amorphous phase of In-Ga-Zn-O with 2:3:1 cation stoichiometry, O atom (bonded to 1 In and 2 Ga; 2.71 Å from the defect) at interstitial H (charge +1; as a hydroxyl; nearest metals Ga at 2.4 Å, Ga at 2.6 Å, In at 2.7 Å, Ga at 2.8 Å and Ga at 3.0 Å)
functional: LAK on r²SCAN geometries
remark: such values missed their lab check; a learned potential made the glass
C_Q(¹⁷O): 3.86 MHz

amorphous Si2N2O network, reaction Si-O + H2S → Si-SH + H-O of one molecule with one Si-O bond, attack on Si bonded to 1 O and 3 N, cleaving one typical 1.64 Å bond to O that bridges 2 Si at 114°
functional: transition-state theory on r²SCAN+rVV10
remark: not checked against measurements; a learned potential made the glass; other bonds change too; may be several orders of magnitude too high; the highest of 2 saddles; the attacked bond doesn't fully break; no tunnelling or back reaction
log10 of the rate in s⁻¹, normalized per bond, at the equilibrium gas loading for 1 bar and 25 °C: -56.7

baddeleyite (ZrO2), yttrium substitutional on zirconium neighboring hydrogen in an interstitial position, charge +1, spin 1/2, about C1 symmetry, nucleus: Zr with 7 O at 2.06 to 2.31 Å, 2.13 Å from the atom with the most spin
functional: PBEsol on HSE06 geometries
remark: a lower, rearranged state exists
local spin population from Voronoi analysis: -0.005 electrons

the reactant complex of the gas-phase abstraction Co(tmeda)Cl2 + Cl → Co(CH3N(CH3)CH2CHN(CH3)CH3)Cl2 + HCl, triplet; tmeda: tetramethylethylenediamine
functional: r²SCAN-D4//ωB97X-D3(BJ)
remark: not checked against measurements
enthalpy minus the summed enthalpies of the isolated reactants, all at 298 K: -163.7 kJ mol⁻¹

hexagonal niobium silicide (NbSi2) [P6_222], free-standing 1.08 nm diameter [2-1-10] nanowire, longitudinal transport at 300 K, one 30-atom Nb10Si20 unit per period
functional: r2SCAN
remark: not checked against measurements; partly reconstructed from the ideal cut; magnetic here, unlike the bulk, perhaps spuriously; functionals differ widely on its moments; its moments gain little, and may vanish with more k-points; very sensitive to the Fermi level
ballistic-limit conductance (chemical potential shift Δμ = -0.2 eV): 3.04 G₀
ballistic-limit conductance (chemical potential shift Δμ = -0.1 eV): 2.29 G₀
ballistic-limit conductance (chemical potential shift Δμ = +0.1 eV): 3.55 G₀
ballistic-limit conductance (chemical potential shift Δμ = +0.2 eV): 2.94 G₀

SiCl4 adsorbed on the CH3CH(CH3)O-precovered, Si-terminated C54-TiSi2(111) surface (3.7 CH3CH(CH3)O/nm²), 1.36 nm² surface supercell
functional: optB88-vdW//rev-vdW-DF2
remark: the same calculation in rev-vdW-DF2 missed its lab check on clean surfaces; the surface itself rearranges
adsorption energy ΔE_ads (exothermic negative): -0.68 eV
change in adsorption energy relative to the clean surface (positive = weaker binding): -0.19 eV

gallium nitride (GaN), manganese substitutional on gallium neighboring a tin substitutional on gallium, charge 0, spin 5/2, about C1 symmetry, nucleus: Ga with 4 N at 1.90 to 1.96 Å, 3.14 Å from the atom with the most spin
functional: HSE06
remark: the isotropic part lacks core polarization
⁶⁹Ga A-tensor eigenvalue of least magnitude: 7.12 MHz
⁶⁹Ga principal hyperfine coupling constant (second largest in magnitude): 8.00 MHz
gallium-69 hyperfine parameter along the principal axis of strongest coupling: 9.31 MHz

O vacancy near the amorphous Al2O3/amorphous SiO2 interface, 0.5 Å into the amorphous SiO2 from interface 1, total charge +2, reaction: H in the O vacancy + H on a nearby anion → the vacancy + H2
functional: HISS + transition-state theory with a kT/h prefactor
remark: one path at one site in one model; an end point may not be fully relaxed; the products have a lower arrangement; not checked against measurements
decadic logarithm of the ZPVE-corrected rate constant of the reverse reaction in s⁻¹ at 125 °C: 8.4
decadic logarithm of the ZPVE-corrected rate constant of the reverse reaction in s⁻¹ at 400 °C: 10.5

a rearranged form of hydroxylated tetragonal SrTiO3(001), SrO-ended, with OH that bridge two Sr and lattice OH, after adsorbing 3.3 HCl per nm², 1.21 nm² cell
functional: r²SCAN+rVV10
remark: a rebuilt layer, which a real surface needn't reach
mean net atomic charge (Bader) of added H with 1 O neighbours: 0.62 e
mean H-O bond length for added H bonded to 1 O: 0.973 Å

cleavage of the Si–O bond in Si(OSiH3)2(CH3)-OSiH3, a molecular model of low-k organosilicate glass, by aqueous HF + H3O⁺, reactants plus 3 explicit H2O, preformed etchant complex conc. 1 M, associative mechanism
functional: DLPNO-CCSD(T)/CBS//B3LYP-D4 plus ωB97M-V/SMD solvation
remark: this method missed its lab check
Gibbs free energy barrier at 25 °C (largest rise from the reactants or any preceding minimum): 95.8 kJ mol⁻¹
log10 of the Eyring rate constant per bond (s⁻¹) at 25 °C and 1 M preassociated etchant: -4.0

the aqueous cleavage of the Si-O bond of SiF-O at a corner of the prism Si6O9, on the edge between its two triangles, whose other corners bear H (a cluster model of SiO2) by OH⁻, 3 further explicit waters, etchant at 1 mol/L, associative path
functional: ωB97M-V/C-PCM//B3LYP-D4
remark: this method missed its lab check
Gibbs free energy barrier at 25 °C (largest rise from the reactants or any preceding minimum): 47.5 kJ mol⁻¹
lg(k/s⁻¹) per bond from Eyring theory at 25 °C and c(etchant) = 1 mol/L: 4.5

sapphire (Al2O3), tantalum in an interstitial position, charge -1, spin 1, about C1 symmetry, nucleus: Al with 4 O at 1.81 to 1.91 Å, 2.34 Å from the atom with the most spin
functional: HSE06
remark: this charge is never the stable one; the ground state is unsure; the isotropic part lacks core polarization
a_iso(²⁷Al): -31.7 MHz
axial part b of the aluminum-27 hyperfine interaction (A∥ = A_iso + 2b): -1.21 MHz

HfO2:(La,P) in the polar Pca2₁ phase, on 3.12% and 3.12% of cation sites respectively, 0 GPa, one Hf30LaPO64 quasirandom supercell, spatially uniform +P to −P switching, tetragonal pathway
functional: r²SCAN+rVV10
remark: not checked against measurements; the tetragonal structure is distorted
polarisation switching barrier: 37.9 meV per formula unit
energy of the polarization-reversed state with respect to the starting state, for a fixed dopant arrangement: -12.4 meV per formula unit
P_sp (half the switching charge along c): 46.5 μC cm⁻²

reaction AlH2* + CuI* → AlH2I* + Cu* on Cu(111)
functional: harmonic transition-state theory on rev-vdW-DF2
remark: this method missed its lab check on barriers
log10 of the forward rate constant in s⁻¹ at 200 °C, per site at unit coverages: 11.4
log10 of the forward rate constant in s⁻¹ at 300 °C, per site at unit coverages: 11.6
log10 of the forward rate constant in s⁻¹ at 400 °C, per site at unit coverages: 11.7
base-10 logarithm of the per-site reverse rate constant in s⁻¹ at 300 °C and unit coverages: 11.7

HF* on Si-terminated IrSi(011) (b < a < c) at a preadsorbed F coverage of 10.2 nm⁻², 1.57 nm² surface supercell
functional: rev-vdW-DF2
remark: this method missed its lab check on clean surfaces; the surface itself rearranges; the layer rearranges into a lower form than its reference; an adsorbed state may be short-lived; the layer has a lower arrangement that the search missed; the search may have missed a lower arrangement of the layer; may include a further rebuilding of the surface
adsorption energy ΔE_ads (exothermic negative): -0.27 eV
change in adsorption energy relative to the clean surface (positive = weaker binding): 0.06 eV

N2H4* → NH2NH* + H* on EtCp-precovered Rh(211) (1.7 EtCp/nm²), 1.78 nm² surface supercell
functional: rev-vdW-DF2
N-H bond length in the transition state (breaking bond): 1.58 Å
rigid-slab imaginary frequency at the first-order saddle point, given as a positive number: 917 cm⁻¹
q_Bader(ads) at the TS: -0.06 e
E_ZPE(TS) − E_ZPE(IS): -0.25 eV